Calculated properties

## monoclinic MgHg2Se3 (space group C2)
GGA-PBEsol results
density: 7.532 g/cm^3
average nearest-neighbor distance ⟨dNN⟩: 2.547 Å
lattice parameter along the a axis: 7.170 Å
unit cell dimension b: 4.163 Å
lattice parameter c: 9.849 Å
β (conventional cell): 96.61 degrees

## monoclinic SnGe3S2Te2 (space group Pm)
rev-vdW-DF2 results
density: 5.253 g/cm^3
average nearest-neighbor distance ⟨dNN⟩: 2.554 Å
lattice parameter along the a axis: 4.440 Å
unit cell dimension b: 4.044 Å
lattice parameter c: 11.55 Å
β (conventional cell): 90.76 degrees

## Ti2SiPb (space group Pmmm)
GGA-PBE results
remark: doubtful: the cell's symmetry or starting geometry may have kept it from a lower structure
density: 7.515 g/cm^3
average nearest-neighbor distance ⟨dNN⟩: 2.777 Å
lattice parameter along the a axis: 3.871 Å
unit cell dimension b: 3.982 Å
lattice parameter c: 4.745 Å
average distance from Pb to its 12 nearest neighbors: 2.979 Å

## tetragonal CdZnO2 (space group P-4m2)
DFT-LDA results
density: 6.497 g/cm^3
average nearest-neighbor distance ⟨dNN⟩: 2.011 Å
lattice parameter along the a axis: 3.321 Å
lattice parameter c: 4.863 Å
average distance from Cd to its 4 nearest neighbors: 2.166 Å